Within LDA, a two-dimensional crystal of PtSeTe (remark: doubtful) is found to have a mean density of states in a window of roughly ±0.2 eV centred on E$_F$ of 0.487 states/eV per atom.
Within MS-B86bl, trigonal Na$_2$HfF$_6$ in P$\bar{3}$1m, #162 is found to have a m$_e$* of 0.59 m0.
AsSbSTe2 in Cm was studied in PET-OMat-S (machine-learned potential) (remark: doubtful: it relaxed to a cell whose proportions differ from the given one's by over 8%), where its E$_f$ equals 0.1 eV atom⁻¹.
D019 Fe$_3$Ge in P6$_3$/mmc, #194 (under biaxial strain of -3.6% in the (0001) plane) was studied in PBEsol (remark: doubtful), where its net spin moment equals 1.4 Bohr magnetons per atom. Measurements on unstrained Fe3Ge (Ni3Sn type, P63/mmc) find a saturation moment per atom of 1.43 μB.
tetragonal Mg$_2$GdLi in I4/mmm, #139 was studied in WC, where its mean density of states in a window of roughly ±0.4 eV centred on E$_F$ equals 1.333 states/eV per atom and its largest local spin magnetic moment μ$_{spin}$ equals 7.208 Bohr magnetons.
trigonal SrZrSeO$_6$ in P312, #149 was studied in DD-r2SCANH, where its calculated minimum direct band gap equals 5.133 eV.
Within MS1, VN4 in P-1 (remark: not the ground state) is found to have a mean density of states in a window of roughly ±0.2 eV centred on E$_F$ of 0.219 states/eV per atom, a degree of spin polarisation around E$_F$ of 5.37 % and a largest local spin magnetic moment μ$_{spin}$ of 2.153 Bohr magnetons.
trigonal Na$_2$LiRhH$_6$ in P$\bar{3}$m1, #164 was studied in PBEsol, where its volume per atom equals 11 Å³/atom.
Within PET-OMAD-S (machine-learned potential), rhombohedral B$_2$Al$_5$As$_4$Bi$_3$ in R3m, #160 (at p = 4 GPa) is found to have a volume per atom of 22 Å³/atom.
monoclinic C$_2$H$_6$Zn in P2$_1$/c, #14 (at p = 1 GPa) was studied in r2SCAN+D4 (remark: doubtful), where its harmonic average of the effective mass of holes over crystal directions equals 1.997 m0.
tetragonal Ag$_3$InAl$_2$Se$_6$ in I$\bar{4}$, #82 (at p = 4 GPa) was studied in r²SCAN, where its harmonic average of the effective mass of holes over crystal directions equals 0.450 m0.
Within PET-OMAD-S (machine-learned potential), rhombohedral HgZn$_4$As$_3$ in R$\bar{3}$m, #166 is found to have a Hill-averaged shear modulus G$_H$ of 16.48 GPa, a modulus of elasticity (Hill average) of 44.99 GPa, a C$_{11}$ of 88.60 GPa, a C$_{12}$ of 52.72 GPa, a C$_{13}$ of 37.49 GPa and a C$_{33}$ of 73.02 GPa.
tetragonal SrCaCu$_4$O$_4$ in I$\bar{4}$m2, #119 was studied in r²SCAN, where its volume per atom equals 14 Å³/atom.
tetragonal La$_3$RhS$_2$ in I4/mmm, #139 was studied in r²SCAN (remark: doubtful), where its mean density of states in a window of roughly ±0.2 eV centred on E$_F$ equals 0.788 states/eV per atom.
orthorhombic Mg$_3$CdF$_8$ in Cmmm, #65 (+3% (100) biaxial strain, out-of-plane dimension fixed) was studied in LDA, where its calculated minimum direct band gap equals 4.783 eV.
Within PBE0, triclinic La$_3$In$_3$Se$_2$S$_4$ in P1, #1 is found to have a calculated minimum direct band gap of 2.280 eV.
Within rev-vdW-DF2, orthorhombic ZrNAt in Pmmn, #59 is found to have a volume per atom of 25 Å³/atom.
tetragonal SrRhHgGa$_2$ in P4/mmm, #123 was studied in PBEsol, where its E$_f$ equals -0.4 eV atom⁻¹.
Within MACE-MPA-0 (machine-learned potential), Be2Cd3Se4Te in Imm2 is found to have an E$_f$ of -0.6 eV atom⁻¹.
Ag8Al3Ga3 in Pm (Pm order with 29% unlike pairs) was studied in PBEsol, where its mean density of states in a window of roughly ±0.4 eV centred on E$_F$ equals 0.284 states/eV per atom and its relative energy vs. the Pm ordering with 67% heteroatomic pairs equals -2.935 meV per atom.
Within vdW-DF2, tetragonal CrRhPtPd in P4mm, #99 is found to have a mean density of states in a window of roughly ±0.4 eV centred on E$_F$ of 1.003 states/eV per atom and a largest local spin magnetic moment μ$_{spin}$ of 1.903 Bohr magnetons.
Within rVV10, monoclinic C$_8$H$_4$As$_2$ in P2$_1$/c, #14 is found to have a volume per atom of 15 Å³/atom.
tetragonal YRh$_2$B$_2$C in I4/mmm, #139 (at p = 5 GPa) was studied in r2SCAN+SOC, where its mean density of states in a window of roughly ±0.2 eV centred on E$_F$ equals 0.316 states/eV per atom.
Within HSE06+D3(BJ), Pd₃SSe₄Te in P3m1 (+1.5% biaxial strain in the (0001) plane, other dimensions held) is found to have a mean density of states in a window of roughly ±0.2 eV centred on E$_F$ of 0.319 states/eV per atom.